[DFT (r2SCAN)] scheelite SrWO4 (space group I41/a): volume = 14.7 Å³ per atom
[DFT (r2SCAN)] Ti2GaC0.5N0.5 (space group P63/mmc), substitutionally disordered alloy: mean nearest neighbour distances (Ti–C) = 2.10 Å, mean nearest neighbour distances (Ti–N) = 2.08 Å